Task: estimate the r2SCAN+rVV10 result for Sr$_{3}$ThTe$_{7}$ in Imm2.
Answer: Sr-4d N(E$_{F}$) per eV per Sr atom 0.080, Th-6d N(E$_{F}$) per eV per Th atom 0.058, Th-5f N(E$_{F}$) per eV per Th atom 0.078, Te-5s N(E$_{F}$) per eV per Te atom 0.005 and Te-5p N(E$_{F}$) per eV per Te atom 0.36

Q: What does HSE give for YCr2MoO6 in R3?
A: The largest unsigned sphere-projected magnetic moment among chromium sites is 2.44 μ_B and the largest unsigned sphere-projected magnetic moment among molybdenum sites is 1.68 μ_B.

Q: What does r²SCAN give for Mg$_{2}$Pd$_{3}$Sn$_{2}$ in R3m?
A: The Re ε$_{r}$ at 633 nm wavelength is -10 and the ε$_{2}$ at 633 nm is 6.0.

Q: What does r²SCAN give for La$_{2}$Ag$_{3}$Al in Cm?
A: The ħω_p is 2.80 eV, the v$_{F}$,rms is 3.42 ×10⁵ m/s, the ρ·λ is 24.0 ×10⁻¹⁶ Ω m², the lowest free-carrier plasma energy is 2.31 eV, the highest plasma frequency ω$_{p}$ in any direction is 3.09 eV and the ρ$_{0λ}$ along the best axis is 20.6 ×10⁻¹⁶ Ω m².